{"formula": "tetragonal FeAlSn", "sg": "I4mm", "case": "(001)-plane biaxial strain: +2.25%, cell clamped out of plane", "xc": "vdW-DF-cx", "calculated band gap Eg [eV]": 0.00}
{"formula": "orthorhombic Ti2In", "sg": "Cmcm", "xc": "rMS-RPBEl", "remark": "doubtful: it includes the strain energy of another functional's geometry", "heat of formation [eV per atom]": -0.18}
{"formula": "AgCd5", "sg": "I4/mcm", "xc": "HSE12s", "calculated band gap Eg [eV]": 0.00}
{"formula": "TaMn2AlB4", "sg": "Pmmm", "xc": "MACE-MPA-0 (machine-learned potential)", "remark": "without LO-TO splitting", "highest Γ-point phonon frequency [cm^-1]": 784}
{"formula": "orthorhombic GaAl4N5", "sg": "Imm2", "xc": "DFT (PBEsol)", "remark": "doubtful", "directionally averaged hole effective mass (harmonic mean) [m₀]": 0.895}
{"formula": "δ-AuSn", "xc": "DFT (PBEsol)", "bulk modulus B [GPa]": 90}
{"formula": "rhombohedral TlSbSeTe", "sg": "R3m", "xc": "PET-OMAD-S (machine-learned potential)", "remark": "without LO-TO splitting", "highest Γ-point phonon frequency [cm^-1]": 148}
{"formula": "tetragonal Rb2ZnSnTe4", "sg": "I-42m", "case": "uniaxial [001] strain of -0.5%", "xc": "sX-LDA", "calculated band gap Eg [eV]": 1.26}
{"formula": "tetragonal Fe2CoPd", "sg": "I4/mmm", "xc": "EAM (force field)", "polycrystalline shear modulus in the Voigt-Reuss-Hill approximation [GPa]": 46.74, "aggregate Young's modulus Y (VRH) [GPa]": 127.7, "C11 [GPa]": 183.0, "C12 [GPa]": 147.1, "C13 [GPa]": 143.5, "C33 [GPa]": 189.4}
{"formula": "tetragonal UCoGa5", "sg": "P4/mmm", "case": "uniaxial [001] strain of +1%", "xc": "r2SCAN meta-GGA", "average Poisson strain [%]": -0.271}
{"formula": "Ti3PtS8", "sg": "R-3m", "case": "at 3 GPa", "xc": "HSE12s", "calculated band gap Eg [eV]": 0.67}
{"formula": "Mg4CuPdGe2", "sg": "P-6m2", "xc": "DFT (PBEsol)", "mean atomic volume [Å³/atom]": 17.6}